Computed values

Compound	Symmetry	System	Theory	Remark	Formation energy with Fermi level in mid gap [eV]
NaBr·2H2O	P21/c	interstitial Br, in the growth that favours it most	r²SCAN+rVV10 with HSE06 band edges	-	1.60
Ruddlesden–Popper Ti2Sr3O7	I4/mmm	interstitial Sr (Sr_i), under the most favorable growth conditions for the defect	r²SCAN with HSE06 band edges	further charges may be stable	0.40
PrLiO2	P21/c	Li vacancy (V_Li), under the most favorable growth conditions for the defect	r²SCAN with HSE06 band edges	further charges may be stable	-0.17
BeZn3S4	I-42m	interstitial S (S_i), under the most favorable growth conditions for the defect	r²SCAN with HSE06 band edges	-	2.54